The point defect Mo(Al) in corundum (aluminum oxide) (charge state +3, free-carrier scattering neglected, defect concentration 1 × 10²⁰ cm⁻³) was studied in HSE06 (partly with r2SCAN force constants) + T-matrix and Boltzmann transport (remark: the same calculation in r2SCAN missed its lab check on dopants that give free carriers; the defect's scattering is probably a little low), where its mean defect scattering rate of 2 THz phonons equals 2.8 ns⁻¹, its mean defect scattering rate of 3 THz phonons equals 32 ns⁻¹, its mean defect scattering rate of 4 THz phonons equals 360 ns⁻¹, its mean defect scattering rate of 6 THz phonons equals 190 ns⁻¹, its mean defect scattering rate of 8 THz phonons equals 210 ns⁻¹ and its mean defect scattering rate of 12 THz phonons equals 200 ns⁻¹.

Within transition-state theory on rev-vdW-DF2//r2SCAN+rVV10 (no better than guessing on published processes), the initial uptake of methylsilane with no inhibitor on Cl-terminated Si(100)-(2×1) (one Cl per dimer atom) vs. a-SiO2 (4.1 OH/nm²) (P_prec = 10 Pa) (remark: this method missed its lab check on sticking probabilities; first steps on ideal surfaces, not a film's selectivity; one patch of a glass that a learned potential made; the limits are for a further step that takes 1 s or no time; the slab has a lower form; this approach missed its lab check on selectivity; uptake on Cl-terminated Si may be too high) is found to have a log10(uptake rate on Cl-terminated Si / uptake rate on SiO2) at 400 °C (lower bound) of -11.5, a log10(uptake rate on Cl-terminated Si / uptake rate on SiO2) at 500 °C (lower bound) of -11.7, a log10(uptake rate on Cl-terminated Si / uptake rate on SiO2) at 600 °C (lower bound) of -11.9, a log10 uptake rate ratio (Cl-terminated Si/SiO2, 400 °C, upper bound) of -2.0, a log10 uptake rate ratio (Cl-terminated Si/SiO2, 500 °C, upper bound) of -1.7 and a log10 uptake rate ratio (Cl-terminated Si/SiO2, 600 °C, upper bound) of -1.4.

An O atom (bonded to 4 In; 3.72 Å from the defect) at interstitial H (charge +1; as a hydroxyl; nearest metals Zn at 2.4 Å, Zn at 2.5 Å, Ga at 2.6 Å, In at 2.8 Å and Zn at 2.8 Å) in a-InGaZnO4 (cooling rate 270 K/ps) was studied in LAK on r2SCAN geometries (remark: such values missed their lab check; a learned potential made the glass; includes a lasting rearrangement of the glass), where its oxygen-17 quadrupolar coupling C_Q equals 2.02 MHz.

Within r2SCAN+rVV10, tetragonal (P42/nmc) Hf0.5Zr0.5O2 with Co on 6.25% of the cation sites and compensating vacancies on 3.12% of the O sites (stress-free, one quasi-random Hf15Zr15Co2O62 cell) (remark: not checked against measurements) is found to have a shortest lattice parameter of the pseudocubic cell of 5.063 Å, a pseudocubic lattice parameter b_pc, with a_pc ≤ b_pc ≤ c_pc of 5.069 Å and a longest edge of the pseudocubic cell of 5.151 Å.

the ionizing electron–CoH(CO) collision in the gas phase that yields the CoH cation, a neutral CO fragment and 2 free electrons was studied in ωB97M-V//ωB97X-D3(BJ) (remark: not checked against measurements), where its 0 K thermochemical limit for the reaction equals 9.30 eV.

W substituting for Mo at the (112)[1-10] symmetric tilt grain boundary in C11b MoSi2 (4.89 solute atoms per nm²) was studied in r2SCAN + Landauer transport (remark: this method missed its lab check on pure metals' clean boundaries; the solute hardly binds there; the solute's site lies off the boundary plane; may not be converged; sensitive to the cell, as the crystal has few channels), where its solute contribution to the specific grain boundary resistance equals 0.2 fΩ m², its areal resistance equals 15.1 fΩ m², its R̄ equals 66.2 % and its Landauer G/A equals 0.04395 ×10¹⁵ S/m².

The point defect V(N) in sinoite (disilicon dinitride oxide) (charge +1, atom: O with 2 Si at 1.60 to 1.65 Å, 2.6 Å from the defect) was studied in r2SCAN (remark: the vacancy's electrons may be shared out unevenly), where its QTAIM atomic charge of O in the ground state equals -1.63 e and its O Bader charge variation ΔQ with respect to the perfect lattice equals 0.01 e.

Within r2SCAN + transition-state theory with a kT/h prefactor, a threefold-coordinated Ga with a dangling bond, bonded to two As and one O, near the interface of Al2O3 on the cation-terminated In0.5Ga0.5As(001) surface (0.5 Å into the In0.5Ga0.5As from interface 2, the lower cation-terminated (001) face of In0.5Ga0.5As against Al2O3, total charge +1, reaction: Ga-H + H in a bond of the channel → bare Ga + H2) (remark: one path at one site in one model; the bonds that change differ from those named; not checked against measurements) is found to have a lg(k_f/s⁻¹), ZPE-corrected, at 125 °C of 2.7, a lg(k_f/s⁻¹), ZPE-corrected, at 400 °C of 7.1, a log10 of the backward rate constant in s⁻¹, including ZPE correction, at 125 °C of 0.3 and a log10 of the backward rate constant in s⁻¹, including ZPE correction, at 400 °C of 5.7.

cubic zinc-blende GaN with 8.33% of the cations substituted by Dy (no applied stress, one SQS realization with cell contents Ga44Dy4N48) was studied in PBEsol (remark: not checked against measurements), where its cell parameter a equals 4.558 Å.

The point defect Ni(Al) in 2H-aluminum nitride (spin magnetic moments of 2 and 1 μB in charge states -1 and -2, respectively) was studied in HSE06 (remark: such values missed their lab check), where its relaxation energy in charge state -1, from the equilibrium geometry of charge state -2 equals 0.71 eV, its Huang–Rhys factor S for relaxation in charge state -1 from the geometry of charge state -2 equals 12, its effective phonon energy ħΩ in charge state -1, along the -1/-2 configuration coordinate equals 49 meV, its relaxation energy in charge state -2, from the equilibrium geometry of charge state -1 equals 0.62 eV, its Huang–Rhys factor S for relaxation in charge state -2 from the geometry of charge state -1 equals 12 and its effective phonon energy ħΩ in charge state -2, along the -1/-2 configuration coordinate equals 43 meV.

gaseous V(OiPr)3⁻ (quartet, anion of: triisopropoxovanadium) was studied in ωB97X-D3(BJ), where its zero-point energy equals 7.950 eV.

a substitutional chlorine impurity (Cl_O) in an amorphous oxide of In and Zn in the atomic ratio 1:3 was studied in r2SCAN (remark: a learned potential made the glass; not checked against measurements; some sites trap no further electrons; some of its traps are shallow in r2SCAN, and may ionise in a larger cell), where its SD of the (+1/-1) CTL over sites equals 0.41 eV.

Al(N(CH3)2)2Br on the Al termination of Al3Ta(110) was studied in detailed balance with unit sticking on rev-vdW-DF2 (remark: this method missed its lab check on binding energies), where its log10 of the desorption rate constant in s⁻¹ at 200 °C equals -12.8, its log10 of the desorption rate constant in s⁻¹ at 300 °C equals -7.1 and its log10 of the desorption rate constant in s⁻¹ at 400 °C equals -3.1.

Within rev-vdW-DF2//r2SCAN+rVV10, the reaction MoCl5 → MoCl4* + Cl* at a full inhibitor layer of C6H6 (bound by C6H6 → C6H5* + ½ H2; 2.6 per nm²) on bare Mo(110) (1.54 nm² cell) (remark: not checked against measurements; other bonds change too; the inhibitors move aside, over an unknown barrier) is found to have an energy of the adsorbed products relative to the separated reactants of -3.12 eV.

ethylcyclopentadienyl adsorbates on ruthenium (10-11) (periodic surface cell of 1.59 square nanometres) was studied in rev-vdW-DF2, where its work function at an adsorbate density of 0.6 nm⁻² equals 4.54 eV, its Bader net charge per adsorbed species (mean) at 0.6/nm² equals -0.51 e, its work function at an adsorbate density of 1.3 nm⁻² equals 4.03 eV, its Bader net charge per adsorbed species (mean) at 1.3/nm² equals -0.58 e, its work function at an adsorbate density of 1.9 nm⁻² equals 3.78 eV and its Bader net charge per adsorbed species (mean) at 1.9/nm² equals -0.61 e.

Within LAK on r2SCAN geometries, an O atom (bonded to 1 Ga and 3 Zn; 2.84 Å from the defect) at an O vacancy (charge +2; the missing O was bonded to 2 In and 1 Zn; nearest metals In at 2.3 Å, In at 2.4 Å, Zn at 2.8 Å, In at 2.8 Å and In at 3.1 Å) in amorphous multicomponent oxide with In, Ga and Zn cations in a mole ratio of 2:1:2 (remark: such values missed their lab check; a learned potential made the glass) is found to have an oxygen-17 quadrupolar coupling C_Q of -2.55 MHz.